{"formula": "BiInS₂Te", "sg": "No. 44", "xc": "HSE06@PBE", "calculated smallest direct gap [eV]": 1.983}
{"formula": "ordered Sc₀.₈Al₀.₂N", "sg": "No. 166", "xc": "PW91", "calculated smallest direct gap [eV]": 1.316}
{"formula": "Cd₃HgS₅Zn", "sg": "No. 8", "xc": "HSE", "calculated smallest direct gap [eV]": 1.843}
{"formula": "ordered W₀.₅Mo₀.₅S₂", "case": "2D slab, uniaxial strain εyy = -0.75%, y in-plane and ⊥ shortest lattice vector", "xc": "LDA", "calculated smallest direct gap [eV]": 1.737}